According to optB88-vdW, a Pb_Sn center in Au2Cu2Sn (P4/mbm) (sublattice concentration 1/6) has a density of states within about 0.4 eV of the Fermi level of 0.272 states/eV per atom.
At the r2SCAN meta-GGA level, a Ni_Zn center (site 1 of 3) in EuZn11 (I41/amd) (sublattice concentration 1/22) shows a density of states within about 0.4 eV of the Fermi level of 0.712 states/eV per atom, a spin polarisation near the Fermi level of 66.01 %, a net spin moment of the cell of 13.95 μB and a largest spin moment on one atom of 6.842 μB.
At the HISS level, Sn substituting for Al in Sm3AlC (Pm-3m) (1 in 8) shows a density of states within about 0.4 eV of the Fermi level of 0.299 states/eV per atom, a spin polarisation near the Fermi level of 0.76 %, a net spin moment of the cell of 122 μB and a largest spin moment on one atom of 4.989 μB.
At the DFT (PBEsol) level, CuCoCr4S8 (F-43m) (remark: doubtful) shows a density of states within about 0.4 eV of the Fermi level of 0.402 states/eV per atom, a spin polarisation near the Fermi level of 66.71 % and a largest spin moment on one atom of 2.454 μB.